Calculated properties

r2SCAN run on monoclinic hafnium oxide, La–Cu complex (La_Hf–Cu_i), in the q = -2 charge state finished: Bader charge of one O atom 3.7 Å from the defect center (lower value of the 2 types at that distance) = -1.36 e, Bader charge of one O atom 3.7 Å from the defect center (higher value of the 2 types at that distance) = -1.30 e, Bader charge of one Hf atom 3.9 Å from the defect center = 2.49 e, Bader charge of one O atom 4.2 Å from the defect center = -1.31 e, Bader charge of one O atom 4.6 Å from the defect center = -1.30 e, Bader charge of one Hf atom 5.3 Å from the defect center = 2.63 e